DFT results

crystal & system & method & remark & result \\
\hline
SiO$_{2}$ on Si(110) & Si dangling bond (backed by three Si, a centre of the Pb family) with added OH near the interface, 0.8 Å from interface 2 on the Si side & HSE06 hybrid DFT & one site in one model; the site was built around H, so may be tight; a lower structure may be missing; not checked against measurements & ΔE$_{pass}$ vs. O$_{2}$ and H$_{2}$ molecules, Fermi level at the Si midgap (exothermic < 0) -3.89 eV; passivation energy with H$_{2}$O, releasing 1/2 H$_{2}$ (negative if exothermic, Fermi level at Si midgap) -1.28 eV \\
In dangling bond (backed by two As and one O) with added OH near the interface of Al2O3 on In-terminated InAs(001) & 0.5 Å into InAs from its cation-terminated (001) underside, which forms interface 2 with Al$_{2}$O$_{3}$ & HSE06 hybrid DFT & one site in one model; a nearby site is lower; a lower state of another sort isn't counted; the site was built around H, so may be tight; a lower structure may be missing; the passivant also bonds to other atoms; not checked against measurements & energy of the passivation reaction with O$_{2}$ and H$_{2}$ molecules as atom reservoirs, Fermi level at the mid-gap of InAs, exothermic < 0 -2.64 eV; energy of passivation by H$_{2}$O with release of 1/2 H$_{2}$ (exothermic if negative), Fermi level at mid-gap of InAs -0.03 eV \\
Ga dangling bond with three N back-bonds and added OH near the SiO$_{2}$ interface on the polar faces of Al$_{0.25}$Ga$_{0.75}$N & cation-polar (0001) Al$_{0.25}$Ga$_{0.75}$N/SiO$_{2}$ interface #1, site 0.6 Å into Al$_{0.25}$Ga$_{0.75}$N & r2SCAN meta-GGA & one site in one model; the site was built around H, so may be tight; a lower structure may be missing; the passivant also bonds to other atoms; not checked against measurements & energy of the passivation reaction with O$_{2}$ and H$_{2}$ molecules as atom reservoirs, Fermi level at the mid-gap of Al$_{0.25}$Ga$_{0.75}$N, exothermic < 0 -3.38 eV; energy of passivation by H$_{2}$O with release of 1/2 H$_{2}$ (exothermic if negative), Fermi level at mid-gap of Al$_{0.25}$Ga$_{0.75}$N -0.89 eV \\